Computed values

non-crystalline HfO$_{2}$ layer over a non-crystalline In$_{3}$GaZn$_{2}$O$_{8}$ underlayer, Zn atom (bonded to 3 O at 1.85 to 1.93 Å; 2.9 Å from the defect's centre; 1.5 Å into the amorphous In3GaZn2O8 from the interface) at an O vacancy with added H (charge +3; 0.3 Å into the amorphous HfO2 from the interface) in a stack by PBEsol ΔSCF on HSE06 geometries (remark: atoms' shifts narrowly missed their lab check; one small model of the interface; includes a wider rearrangement of the stack; atoms move off their sites; the passivant doesn't stay bonded at the defect) => core-level Zn 2p binding-energy shift (relative to the same atom without the defect) 1.44 eV, initial-state part of the Zn 2p shift (relative to the same atom without the defect) 1.61 eV, final-state (screening) part of the Zn 2p shift (relative to the same atom without the defect) -0.17 eV
amorphous oxide of In and Zn in the atomic ratio 1:3, metal with a share of the trapped electrons at an O vacancy (charge 0) by r2SCAN ΔSCF (remark: not checked against measurements; a learned potential made the glass; some sites may ionize in a larger cell; some sites aren't minima in HSE06; some sites include a lasting rearrangement of the glass) => core-level Zn 2p binding-energy shift (relative to its element's mean in the defect-free film, mean over 8 sites where that is Zn) -0.01 eV, core-level Zn 2p binding-energy shift (relative to its element's mean in the defect-free film, lowest of 8 sites where that is Zn) -0.17 eV, core-level Zn 2p binding-energy shift (relative to its element's mean in the defect-free film, highest of 8 sites where that is Zn) 0.19 eV, scatter (1σ) of the core-level Zn 2p binding-energy shift (over 8 sites where that is Zn) 0.14 eV